- Rb2Si2O5 (space group No. 15): r2SCAN shortest Si–O bond length 1.57 Å, shortest Rb–O bond length 2.74 Å